First-principles data

Q: What does PBEsol on HSE06 geometries give for the Al$_\text{Ga}$–Be$_\text{Ga}$ complex in α-gallium nitride (charge 0, spin 1/2, about Cs symmetry, nucleus: Ga with 4 N at 1.94 to 1.95 Å, 4.39 Å from the atom with the most spin, mean of 2 alike)?
A: The nuclear quadrupole coupling constant (NQCC) of gallium-69 is 2.23 MHz and the ∫(ρ↑ − ρ↓) dV over the atom's Voronoi cell is 0.001 electrons.

Q: What does r2SCAN+rVV10 give for one H2O molecule in CaMgSi$_2$O$_6$ with an amorphous structure (at one cell's bottleneck, in a ring of 4 Ca, 1 Si and 5 O atoms, centred 1.83 Å from the nearest atom of the undisturbed glass, closest contact H to O 1.47 Å, at the transition state) (remark: a learned potential made the glass; bonds of the glass change; for the intact gas, which may also react with the glass)?
A: The ω$_{harm}$ of the guest (7th highest mode, fixed host) is 400 cm-1 and the ω$_{harm}$ of the guest (8th highest mode, fixed host) is 310 cm-1.